Computed values

| compound | space group | system | theory | result |
|---|---|---|---|---|
| ordered Mg<sub>0.8</sub>Zn<sub>0.2</sub>O | C2/m | silver substitutional on magnesium (site 1 of 2), sublattice concentration 1/12 | r²SCAN | lattice parameter a 9.927 Å; lattice constant b 2.985 Å; c-axis lattice parameter 7.368 Å; avg. dopant–NN distance (6 neighbors) 2.251 Å; lattice volume change on a per-atom basis 2.743 % |
| Zr2CSi | Pmc21 | - | PBEsol | lattice parameter a 3.391 Å; lattice constant b 5.028 Å; c-axis lattice parameter 6.720 Å; calculated density 6.450 g/cm^3; mean nearest-neighbour (NN) spacing 2.347 Å; shortest nearest-neighbor distance 2.146 Å |
| O6 Pb2 Sc1 Ta1 | Amm2 | indium substitutional on lead, sublattice concentration 1/8 | PBEsol | lattice parameter a 8.073 Å; lattice constant b 5.759 Å; c-axis lattice parameter 5.845 Å; avg. dopant–NN distance (3 neighbors) 2.248 Å; lattice volume change on a per-atom basis -0.092 % |
| Ge3Si3N8 | C2 | - | LDA | lattice parameter a 9.305 Å; lattice constant b 6.595 Å; c-axis lattice parameter 6.533 Å; calculated density 4.807 g/cm^3; mean nearest-neighbour (NN) spacing 1.752 Å; lattice angle β of the conventional cell 134.5 degrees |